First-principles data

At the DD-PBE0 on HSE06 geometries level, a silver-for-aluminum substitution in α-aluminum oxide in R-3c (charge -1, spin 1/2, about C1 symmetry, nucleus: O with 3 Al at 1.79 to 1.92 Å and 1 Ag at 2.31 Å, 2.31 Å from the atom with the most spin) shows an isotropic ¹⁷O HFCC of -3.75 MHz, a ¹⁷O anisotropic HFCC A<sub>aniso</sub> (A∥ = A<sub>iso</sub> + 2A_aniso) of -3.41 MHz, a ¹⁷O quadrupole coupling constant of 2.90 MHz and a spin-up minus spin-down electron count in the atom's Voronoi cell of 0.014 electrons.
At the PBEsol on HSE06 geometries level, a tin–niobium defect pair (Sn<sub>Hf</sub>–Nb<sub>Hf</sub>) in monoclinic hafnia (charge -2, spin 1/2, about C1 symmetry, nucleus: O with 1 Hf at 2.01 Å, 1 Nb at 2.02 Å and 1 Sn at 2.25 Å, 2.02 Å from the atom with the most spin) shows an isotropic ¹⁷O HFCC of 5.57 MHz, a ¹⁷O anisotropic HFCC A<sub>aniso</sub> (A∥ = A<sub>iso</sub> + 2A_aniso) of -4.36 MHz, a ¹⁷O quadrupole coupling constant of 1.66 MHz and a spin-up minus spin-down electron count in the atom's Voronoi cell of 0.042 electrons.